{"compound": "SiO2(101) (α-cristobalite, 4.9 single silanols/nm²)", "system": "reaction O-SnMe3* + NH3 → O-SnMe2(NH2)* + CH4 (co-reactant's ligand exchange; following O-H* + SnMe4 → O-SnMe3* + CH4; the grafted Sn is bonded to one O of the surface), simulation cell of area 1.63 nm²", "method": "HSE06-D3(BJ)//r²SCAN+rVV10 with a ωB97M-V cluster correction", "remark": "not checked against measurements", "E_ads before reaction (negative = bound) [eV]": -0.60, "overall reaction energy ΔE (isolated reactants → isolated products) [eV]": -0.51, "ΔE (separated reactants → adsorbed products, before desorption) [eV]": -0.64, "desorption energy E_des of the gaseous product [eV]": 0.13}
{"compound": "clean Ge(111)-(2×2) adatom reconstruction", "system": "reaction Al(CH3)3(g) → Al(CH3)2* + CH3* (dissociative adsorption; Al(CH3)2 goes to the Ge rest atom and CH3 to the Ge adatom) at an adatom and the nearest rest atom (bare Ge and bare Ge), surface supercell of 1.66 nm²", "method": "HSE06-D3(BJ)//r²SCAN+rVV10", "remark": "not checked against measurements", "reactant adsorption energy (negative if bound) [eV]": -1.10, "reaction energy relative to the separated reactants [eV]": -1.47}
{"compound": "otherwise H-covered Si(001)-2×1 with unrebonded SB steps", "system": "reaction SbH3(g) → SbH2* + H* (dissociative adsorption) at two neighbouring atoms of a step's edge (bare Si and bare Si), 4.73 nm² cell", "method": "RPBE//r²SCAN+rVV10", "remark": "not checked against measurements; a structure isn't fully relaxed; its electronic state is in doubt", "reactant adsorption energy (negative if bound) [eV]": 0.15}
{"compound": "pristine tetragonal SrTiO3(001) with TiO2 termination", "system": "etch step *TiCl + HCl(g) → *TiCl-Cl + H (on 1 O) (HCl splitting its H-Cl bond; once the site has reacted with 1 HCl), cell area 1.21 nm²", "method": "ωB97M-V//r²SCAN+rVV10", "remark": "not checked against measurements", "reactant adsorption energy before reaction (negative means binding) [eV]": -0.76}
{"compound": "hydroxylated monoclinic HfO2(001), with 7.6 bridging OH per nm²", "system": "reaction O-H* + Ta(NtBu)(NEt2)3 → O-Ta(NtBu)(NEt2)2* + HNEt2 (first ligand exchange), 1.06 nm² cell", "method": "ωB97M-V//r²SCAN+rVV10", "remark": "not checked against measurements", "reactant adsorption energy (negative if bound) [eV]": -1.81, "reaction energy ΔE, separated reactants → separated products [eV]": -0.82, "overall reaction energy at the best site found, separated reactants to separated products [eV]": -2.90, "reaction energy ΔE, separated reactants → adsorbed products (before desorption) [eV]": -2.12, "E_des of the gaseous product [eV]": 1.30}
{"compound": "diamond(111) fully capped with H (one H per top C, 1.0 ML)", "system": "etch step (*C)3CH + HCl(g) → (*C)3CCl + H2(g) (HCl replacing H), in-plane cell area of 0.88 nm²", "method": "rev-vdW-DF2//r²SCAN+rVV10", "remark": "not checked against measurements", "E_ads of the reactant (negative if bound) [eV]": -0.13, "overall reaction energy (isolated reactants to isolated products) [eV]": 0.52, "energy of the adsorbed products relative to the separated reactants [eV]": 0.47, "desorption energy of the gas-phase product [eV]": 0.05}
{"compound": "β-phase Si3N4(0001) at coverages of 6.0 NH2 nm⁻² and 6.0 NH nm⁻²", "system": "reaction N-H* + Nb(OEt)5 → N-Nb(OEt)4* + EtOH (first ligand exchange), simulation cell of area 1.50 nm²", "method": "rev-vdW-DF2//r²SCAN+rVV10", "remark": "not checked against measurements", "E_ads before reaction (negative = bound) [eV]": -1.13, "overall reaction energy ΔE (isolated reactants → isolated products) [eV]": -0.01, "reaction energy ΔE at the best site sampled, with reactants and products at infinite separation [eV]": -0.10, "ΔE (separated reactants → adsorbed products, before desorption) [eV]": -0.47, "desorption energy E_des of the gaseous product [eV]": 0.47}
{"compound": "(100) surface of β-ZrF4 with one ZrF4 unit added", "system": "ligand transfer F* + AlCl(CH3)2 → Cl* + AlF(CH3)2, which hands Cl to the added Zr atom (originally bonded to 6 F), cell area 1.54 nm²", "method": "ωB97M-V//r²SCAN+rVV10", "remark": "not checked against measurements", "reactant adsorption energy before reaction (negative means binding) [eV]": -1.59, "overall reaction energy, separated reactants to separated products [eV]": 0.17, "reaction energy before product desorption, relative to the separated reactants [eV]": -1.84, "desorption energy (E_des) of the gas-phase product [eV]": 2.02}